Computed values

bare Rh(111), surface Rh atom (bonded to 9 Rh, and to Br of the adsorbate; level with the adsorbate-free surface's top heavy atom; one of 3 alike) beside reacted HBr (split into Br (on Rh) and H (on Rh)), coverage 1.01 per nm² / PBEsol ΔSCF on r²SCAN+rVV10 geometries (remark: other products may be lower) / core-level Rh 3d5/2 binding energy (from the Fermi level, calibrated to one measured line): 306.88 eV / core-level Rh 3d5/2 binding-energy shift (relative to the substrate's own line): -0.34 eV